DFT results

## monoclinic cesium lanthanum neptunium telluride (Cs$_3$La$_2$NpTe$_6$) [C2/m]
r2SCAN+rVV10 results
spontaneous magnetization: 0.092 T

## CrMnIr6 [P4/mmm]
r2SCAN meta-GGA results
incompressibility: 307 GPa

## orthorhombic strontium nickel phosphide (Sr$_3$Ni$_2$P$_3$) [Cmcm]
r2SCAN meta-GGA results
reflectivity (450 nm): 34 %
reflectivity (550 nm): 38 %
reflectivity (633 nm): 39 %
reflectivity (650 nm): 40 %

## Ca2Au4Zn3Al [P-4m2]
r2SCAN meta-GGA results
Au 5d PDOS per atom integrated over occupied states: 9.8
normalized first moment of the occupied Au 5d projected density of states about E$_F$: -5.05 eV
Zn 3d PDOS per atom integrated over occupied states: 10
normalized first moment of the occupied Zn 3d projected density of states about E$_F$: -7.59 eV
Al 3p PDOS per atom integrated over occupied states: 2.9
normalized first moment of the occupied Al 3p projected density of states about E$_F$: -3.11 eV

## tetragonal Ti$_2$MnFe intermetallic [P4/mmm]
r2SCAN meta-GGA results
formation energy per atom: -0.17 eV atom⁻¹

## monoclinic Ca$_3$Cu$_4$Ga$_2$ intermetallic [C2/m]
r2SCAN meta-GGA results
real relative permittivity (n² − k²) at 633 nm: -8.9
ε″(633 nm): 17

## tetragonal calcium aluminum nitride (Ca$_6$Al$_2$N) [I4/mmm]
r2SCAN meta-GGA results
free-carrier plasma energy without interband screening: 3.47 eV
minimum unscreened ħω_p over polarizations: 3.21 eV
lowest-energy plasmon: 1.10 eV
width of the transparent region above the plasmon frequency: 0.00 eV
solar-weighted absorptance of an optically thick sample: 54 %
visible transmittance T$_{vis}$ at a film thickness of 10 nm: 36 %

## orthorhombic VFe$_2$Pd$_6$ intermetallic [Fmmm]
r2SCAN meta-GGA results
spontaneous magnetization: 0.51 T
Fermi-level spin polarization: -48 %

## monoclinic MnAl$_2$Br$_2$Cl$_6$ [C2/m]
r2SCAN+U+rVV10 results
mean atomic volume: 27.6 Å³ per atom

## RbRh(PO4)2 [C2/m]
r2SCAN meta-GGA results
VB1–VB2 splitting in the spin channel of the VBM: 0.01 eV

## monoclinic iron cobalt germanide (Fe$_8$Co$_2$Ge) [C2/m]
r2SCAN meta-GGA results
shortest Fe–Co distance: 2.43 angstrom
shortest Fe–Fe bond length: 2.47 angstrom
shortest Fe–Ge distance: 2.52 angstrom

## tetragonal yttrium palladium silver silicide (YPdAgSi$_2$) [I$\bar{4}$m2]
r2SCAN meta-GGA results
calculated bandgap: 0.00 eV

## orthorhombic SrRuIn$_4$ intermetallic [Pmma]
r2SCAN meta-GGA results
resistivity–mean free path product along the worst axis: 33.8 ×10⁻¹⁶ Ω m²

## orthorhombic Ti$_4$MoNi$_3$ intermetallic [Pmmm]
r2SCAN meta-GGA results
unscreened plasma frequency: 3.31 eV
Fermi velocity v$_F$ (rms): 2.45 ×10⁵ m/s
product of electrical resistivity ρ and carrier mean free path λ: 12.5 ×10⁻¹⁶ Ω m²
ω$_p$,min: 2.74 eV
highest plasma frequency ω$_p$ in any direction: 3.69 eV
resistivity scaling figure of merit ρλ for the best axis: 10.4 ×10⁻¹⁶ Ω m²

## rhombohedral NiSb$_3$(PO$_4$)$_6$ [R3]
r2SCAN+U results
elastic modulus c$_{11}$: 135 GPa
elastic modulus c$_{12}$: 24.5 GPa
elastic modulus c$_{13}$: 53.2 GPa
elastic modulus c$_{33}$: 120 GPa
elastic modulus c$_{44}$: 53.6 GPa
elastic modulus c$_{14}$: -6.1 GPa

## Co1 O7 Sr3 Ta1 [No. 41]
HSE06 hybrid DFT results
calculated smallest direct band-gap energy E$_g$,dir: 2.94 eV
bandgap calculated with spin–orbit coupling (SOC): 2.43 eV

## monoclinic titanium rhodium germanide (Ti$_2$RhGe$_2$) [C2/m]
r2SCAN meta-GGA results
ε$_2$^inter(3 eV): 13
ε$_2$^inter(5 eV): 12

## monoclinic tantalum triselenide [P2$_1$/m]
r2SCAN+rVV10 results
incompressibility: 49 GPa

## orthorhombic CrRh$_3$Pt$_2$ intermetallic [Cmmm]
r2SCAN meta-GGA results
mean atomic volume: 14.1 Å³ per atom

## monoclinic cobalt ruthenium arsenide (CoRu$_3$As$_8$) [P2/m]
r2SCAN meta-GGA results
As 4p PDOS per atom integrated over occupied states: 3.3
normalized first moment of the occupied As 4p projected density of states about E$_F$: -3.90 eV

## orthorhombic barium iron niobium oxide (BaFe$_2$Nb$_2$O$_9$) [Fmm2]
r2SCAN+U results
density: 4.80 g/cm³

## tetragonal Mg$_2$TaAl$_5$ intermetallic [I4/mmm]
r2SCAN meta-GGA results
resistivity–mean free path product along the worst axis: 27.9 ×10⁻¹⁶ Ω m²

## monoclinic Hf$_2$Pd$_3$ intermetallic [C2/m]
r2SCAN meta-GGA results
shortest Hf–Pd distance: 2.76 angstrom

## tetragonal Ti$_2$CoCu intermetallic [P4/mmm]
r2SCAN meta-GGA results
formation energy per atom: -0.22 eV atom⁻¹